| compound | symmetry | system | theory | remark | result |
|---|---|---|---|---|---|
| BaTe4O9 | No. 15 | hydrogen in an interstitial position (H(i)) | HSE06 | - | transition level above valence band (+1/-1) 2.67 eV; transition level below conduction band (+1/-1) 1.63 eV |
| Na8Ga2O7 | P21/c | Co on Ga's site, site 4e at 0.19 0.72 0.15 | HSE06 | - | transition level above valence band (+1/0) 1.33 eV; transition level below conduction band (+1/0) 2.65 eV; transition level above valence band (0/-1) 3.10 eV; transition level below conduction band (0/-1) 0.88 eV |
| Sr3AlSb3 | No. 64 | antisite aluminum on the antimony sublattice (Al(Sb)), 8f (0, 0.21, 0.39) | r²SCAN+rVV10 with HSE06 band edges | - | transition level above valence band (+1/0) 0.18 eV; transition level below conduction band (+1/0) 0.85 eV; transition level above valence band (0/-1) 0.47 eV; transition level below conduction band (0/-1) 0.55 eV |
| CuAu-ordered GaAs0.5P0.5 | - | gallium-site manganese (Mn(Ga)) | r²SCAN with HSE06 band edges | - | transition level above valence band (0/-1) 0.49 eV; transition level below conduction band (0/-1) 1.41 eV |
| K2UO4 | I4/mmm | Sm on U's site | HSE06 | 4f levels left out | transition level above valence band (0/-1) 1.20 eV; transition level below conduction band (0/-1) 2.72 eV; transition level above valence band (-1/-2) 1.95 eV; transition level below conduction band (-1/-2) 1.97 eV; transition level above valence band (-2/-3) 3.12 eV; transition level below conduction band (-2/-3) 0.80 eV |
| GaPSeS3 | P1 | S on Ga's site | HSE06 | - | transition level above valence band (+2/+1) 0.46 eV; transition level below conduction band (+2/+1) 2.68 eV; transition level above valence band (+1/0) 0.76 eV; transition level below conduction band (+1/0) 2.38 eV; transition level above valence band (0/-1) 1.02 eV; transition level below conduction band (0/-1) 2.11 eV |
| InSiTe3 | C2/m | Si vacancy | HSE06 | further charges may be stable | transition level above valence band (+2/0) 0.68 eV; transition level below conduction band (+2/0) 0.42 eV; transition level above valence band (0/-2) 1.04 eV; transition level below conduction band (0/-2) 0.06 eV |
| Ba4Hf3O10 | No. 139 | oxygen self-interstitial (O(i)) | HSE06 | - | transition level above valence band (0/-2) 2.53 eV; transition level below conduction band (0/-2) 2.66 eV |
| ordered In0.25Ga0.75N | No. 156 | missing indium atom (v(In)) | r²SCAN with HSE06 band edges | further charges may be stable | transition level above valence band (+2/+1) 0.48 eV; transition level below conduction band (+2/+1) 1.38 eV; transition level above valence band (+1/0) 1.44 eV; transition level below conduction band (+1/0) 0.42 eV |
| Cd5TeS4 | I-4m2 | Te vacancy | DD-RSH-CAM | - | transition level above valence band (+2/0) 1.05 eV; transition level below conduction band (+2/0) 0.72 eV |
| Cu2HgSnS4 | I-42m | Sn on Cu's site | r²SCAN with HSE06 band edges | further charges may be stable | transition level above valence band (+3/+2) 0.33 eV; transition level below conduction band (+3/+2) 0.36 eV; transition level above valence band (+2/+1) 0.35 eV; transition level below conduction band (+2/+1) 0.34 eV; transition level above valence band (+1/0) 0.69 eV; transition level below conduction band (+1/0) 0.00 eV |
| BaAgSeF | No. 129 | fluorine self-interstitial (F(i)) | HSE06 | - | transition level above valence band (0/-1) 1.01 eV; transition level below conduction band (0/-1) 1.26 eV |